With DFT-r2SCAN, we obtain for tetragonal Sc2Zr8O19 (scandium zirconium oxide) (P-4m2) a theoretical density of 5.66 g/cc, a signed distance to the hull of all other phases (positive above) of 77 meV/atom and a cohesive energy of 7.39 eV atom⁻¹.
With DFT-r2SCAN, we obtain for Ag6GeO4(SO4) (I41/amd) a theoretical density of 6.55 g/cc, a signed distance to the hull of all other phases (positive above) of -15 meV/atom, a cohesive energy of 3.78 eV atom⁻¹ and a total density of states (TDOS) at EF of 0.02 per eV per atom.
Calculations on monoclinic Ta2VC3 (tantalum vanadium carbide) (C2/m) with DFT-PBEsol yield a theoretical density of 12.07 g/cc, a signed distance to the hull of all other phases (positive above) of 56 meV/atom and a total density of states (TDOS) at EF of 0.37 per eV per atom.
With DFT-r2SCAN, we obtain for orthorhombic CoGeTe (Pbca) a theoretical density of 8.08 g/cc, a signed distance to the hull of all other phases (positive above) of 18 meV/atom and a cohesive energy of 3.75 eV atom⁻¹.
Calculations on MgHg8Cd7O16 (C2/m) with DFT-HSE06 yield a theoretical density of 8.56 g/cc and a signed distance to the hull of all other phases (positive above) of 6 meV/atom.
With DFT-r2SCAN, we obtain for orthorhombic Ti2S (titanium sulfide) (Pnnm) a theoretical density of 4.84 g/cc, a signed distance to the hull of all other phases (positive above) of -46 meV/atom, a cohesive energy of 5.32 eV atom⁻¹ and a total density of states (TDOS) at EF of 0.62 per eV per atom. In experiments on it, the density is 4.6 g/cm³.
With DFT-r2SCAN, we obtain for trigonal Sc6Sn2O (scandium tin oxide) (P-3m1) a theoretical density of 4.84 g/cc, a signed distance to the hull of all other phases (positive above) of 6 meV/atom, a cohesive energy of 4.89 eV atom⁻¹ and a total density of states (TDOS) at EF of 0.56 per eV per atom.
With r²SCAN+rVV10, we obtain for tetragonal RbLaS4 (rubidium lanthanum sulfide) (P4/nbm) a theoretical density of 3.75 g/cc, a signed distance to the hull of all other phases (positive above) of 23 meV/atom and a cohesive energy of 4.38 eV atom⁻¹.
Calculations on orthorhombic TiTa6W5 intermetallic (Immm) with r²SCAN+rVV10 yield a theoretical density of 16.95 g/cc, a signed distance to the hull of all other phases (positive above) of 14 meV/atom, a cohesive energy of 8.16 eV atom⁻¹ and a total density of states (TDOS) at EF of 0.80 per eV per atom.
Calculations on trigonal KMg3Ga8 intermetallic (P3m1) (treated as non-magnetic) with DFT-r2SCAN yield a theoretical density of 4.13 g/cc, a cohesive energy of 2.45 eV atom⁻¹ and a total density of states (TDOS) at EF of 0.286 per eV per atom.
Calculations on Ca2YW2O8(AsO4) (I41/a) with DFT-HSE06 yield a theoretical density of 5.92 g/cc and a signed distance to the hull of all other phases (positive above) of 1 meV/atom. As measured, Ca2YW2O8(AsO4) (I41/a) has a density of 5.95 g/cm³ (paraniite-(Y), single crystal, calculated from X-ray cell).
Calculations on NbAu (Cmme) with DFT-r2SCAN yield a theoretical density of 13.63 g/cc, a cohesive energy of 5.04 eV atom⁻¹ and a total density of states (TDOS) at EF of 0.64 per eV per atom.
With r²SCAN+rVV10, we obtain for tetragonal Sr8Bi5Br (strontium bismuth bromide) (I-4) a theoretical density of 5.92 g/cc, a signed distance to the hull of all other phases (positive above) of 18 meV/atom and a cohesive energy of 3.41 eV atom⁻¹.
With BEEF-vdW, we obtain for MgVSi2O6 (C2/c) a theoretical density of 3.30 g/cc and a signed distance to the hull of all other phases (positive above) of 59 meV/atom.
Calculations on monoclinic Li2ZrO3 (C2/c) with r²SCAN+rVV10 yield a theoretical density of 4.24 g/cc, a signed distance to the hull of all other phases (positive above) of -24 meV/atom and a cohesive energy of 5.95 eV atom⁻¹. In experiments on Li2ZrO3 (C2/c), the density is 4.15 g/cm³.
With r²SCAN+U, we obtain for orthorhombic Mn16AsO31 (Fmm2) a theoretical density of 5.21 g/cc and a total density of states (TDOS) at EF of 0.07 per eV per atom.
Calculations on NiOsSb4 (P21/c) with DFT-r2SCAN yield a theoretical density of 9.37 g/cc, a signed distance to the hull of all other phases (positive above) of 56 meV/atom, a cohesive energy of 3.91 eV atom⁻¹ and a total density of states (TDOS) at EF of 0.10 per eV per atom.
Calculations on orthorhombic TiV2GeN (Cmcm) (treated as non-magnetic) with DFT-r2SCAN yield a theoretical density of 6.46 g/cc, a cohesive energy of 5.48 eV atom⁻¹ and a total density of states (TDOS) at EF of 0.719 per eV per atom.
With r²SCAN+rVV10, we obtain for LiAgGa2Te4 (I-4) a theoretical density of 5.34 g/cc, a signed distance to the hull of all other phases (positive above) of 0 meV/atom and a cohesive energy of 3.12 eV atom⁻¹.
Calculations on Ti6GaSn (P-6m2) with DFT-PBEsol yield a theoretical density of 5.95 g/cc, a signed distance to the hull of all other phases (positive above) of 17 meV/atom and a total density of states (TDOS) at EF of 0.72 per eV per atom.
With DFT-r2SCAN, we obtain for trigonal AgAl5 intermetallic (P-3m1) a theoretical density of 4.16 g/cc, a signed distance to the hull of all other phases (positive above) of 15 meV/atom, a cohesive energy of 3.47 eV atom⁻¹ and a total density of states (TDOS) at EF of 0.36 per eV per atom.
Calculations on tetragonal Nd5AsS4 (I4/m) with DFT-r2SCAN yield a theoretical density of 6.24 g/cc, a signed distance to the hull of all other phases (positive above) of 0 meV/atom and a total density of states (TDOS) at EF of 0.43 per eV per atom.
Calculations on monoclinic Ba16Cu15InO24 (barium copper indium oxide) (Cm) (treated as non-magnetic) with r²SCANh yield a theoretical density of 5.07 g/cc.
Calculations on orthorhombic SrV2O5 (strontium vanadium oxide) (Pmmn) with r²SCAN+rVV10 yield a theoretical density of 4.32 g/cc, a signed distance to the hull of all other phases (positive above) of 17 meV/atom and a cohesive energy of 6.19 eV atom⁻¹.